At the DD-PBE0 on HSE06 geometries level, Be on B's site next to a vacancy of N in h-BN in P63/mmc (at the measured lattice, charge -1, spin 1/2, about C2v symmetry, nucleus: B with 2 N at 1.47 to 1.52 Å, with the most spin, mean of 2 alike) shows an isotropic ¹¹B hyperfine coupling a of 13.2 MHz, an axial ¹¹B hyperfine coupling b (A∥ = a + 2b) of 17.0 MHz, a quadrupole coupling eQVzz/h of ¹¹B of 1.90 MHz and a net spin on the atom (in its Voronoi cell) of 0.293 electrons.